DFT results

Formula & Case & Method & Result \\
\hline
CH3CC adsorbed on Al/Cu-terminated η2-CuAl(001) (axes b < c < a) & - & rev-vdW-DF2 & nearest surface Al distance from adsorbate C 2.00 angstrom; longest carbon-carbon bond length in the adsorbate 1.46 angstrom; carbon–hydrogen bond length in the adsorbate 1.10 angstrom \\
CH₃C(C)NC/CoAl(110) adsorption system (Al/Co-terminated, 14.3 Al/nm² preadsorbed) & 0.91 nm² cell & rev-vdW-DF2 & nearest surface Al distance from adsorbate C 1.96 angstrom; longest C-N bond length in the adsorbate 1.38 angstrom; longest carbon-carbon bond length in the adsorbate 1.51 angstrom; carbon–hydrogen bond length in the adsorbate 1.10 angstrom \\
CH3N(CH3)CH2CHNCH2 adsorbed on Al-terminated NiAl(100) & - & rev-vdW-DF2 & nearest surface Al distance from adsorbate C 2.08 angstrom; nearest surface Al distance from adsorbate N 1.89 angstrom; longest C-N bond length in the adsorbate 1.50 angstrom; length of the C–C bond in the adsorbed state 1.53 angstrom \\
adsorbed CHC on Al-terminated Ni₂Al₃(101̄1) & - & rev-vdW-DF2 & nearest surface Al distance from adsorbate C 1.93 angstrom; length of the C–C bond in the adsorbed state 1.40 angstrom; carbon–hydrogen bond length in the adsorbate 1.10 angstrom \\